{"compound": "hexagonal Zn₂Zr₃O₈", "space_group": "P6₃mc", "method": "DFT-r2SCAN", "modulus of rigidity (G) [GPa]": 34, "E-modulus [GPa]": 95}
{"compound": "orthorhombic SmInS₃", "space_group": "Pmc2₁", "method": "DFT-r2SCAN", "modulus of rigidity (G) [GPa]": 32, "E-modulus [GPa]": 83}
{"compound": "cubic Ho₃Cu₃Sb₄", "space_group": "I4̄3d", "method": "DFT-r2SCAN", "modulus of rigidity (G) [GPa]": 56, "E-modulus [GPa]": 138}
{"compound": "monoclinic BiSc₃Te₂", "space_group": "C2/m", "method": "r2SCAN+rVV10", "modulus of rigidity (G) [GPa]": 37, "E-modulus [GPa]": 93}
{"compound": "tetragonal RuRh₈", "space_group": "I4/mmm", "method": "DFT-r2SCAN", "modulus of rigidity (G) [GPa]": 173, "E-modulus [GPa]": 433}
{"compound": "tetragonal Cd₄TeS₃", "space_group": "I4̄2m", "method": "r2SCAN+rVV10", "modulus of rigidity (G) [GPa]": 15, "E-modulus [GPa]": 42}
{"compound": "MgHgZn2Se4", "space_group": "I-4", "method": "DFT-r2SCAN", "modulus of rigidity (G) [GPa]": 21, "E-modulus [GPa]": 57}
{"compound": "ScPdSn", "space_group": "P-62c", "method": "r2SCAN+rVV10", "modulus of rigidity (G) [GPa]": 57, "E-modulus [GPa]": 148}
{"compound": "trigonal ScTe₂", "space_group": "P3̄m1", "method": "r2SCAN+rVV10", "modulus of rigidity (G) [GPa]": 5, "E-modulus [GPa]": 15}
{"compound": "perite (PbBiO₂Cl)", "method": "r2SCAN+rVV10", "modulus of rigidity (G) [GPa]": 26, "E-modulus [GPa]": 68}
{"compound": "La4Zn3O9", "space_group": "Pnma", "method": "DFT-r2SCAN", "modulus of rigidity (G) [GPa]": 50, "E-modulus [GPa]": 130}
{"compound": "monoclinic KAgZrS₃", "space_group": "P2₁/m", "method": "r2SCAN+rVV10", "modulus of rigidity (G) [GPa]": 16, "E-modulus [GPa]": 42}